{"compound": "PtGeTe4", "space_group": "C2/m, No. 12", "method": "r²SCAN+rVV10", "elastic stiffness constant C44 [GPa]": 23.7, "elastic stiffness constant C55 [GPa]": 15.1, "elastic stiffness constant C66 [GPa]": 34.8, "elastic stiffness constant C15 [GPa]": -5.4, "elastic stiffness constant C25 [GPa]": -6.3, "elastic stiffness constant C35 [GPa]": -13.3}